We ran rev-vdW-DF2//r2SCAN+rVV10 on the reaction SiMe2(C2H4CF3)(NMe2) → SiMe2(C2H4CF3)* + NMe2* (SiMe2(C2H4CF3)(NMe2) = (dimethylamino)dimethyl(3,3,3-trifluoropropyl)silane) on bare W(110) surface (in-plane cell area 1.13 nm²) (remark: not checked against measurements) and found that its energy change from isolated reactants to adsorbed products, surface annealed is -2.14 eV.

We ran ωB97M(2)//PBE0-D3(BJ) on the gas-phase reaction Al(CH3CH(CH2)CH3)I2 → Al(CH3)I2 + CH3CHCH2 (remark: not checked against measurements) and found that its 298 K enthalpy of reaction is 84.1 kJ/mol.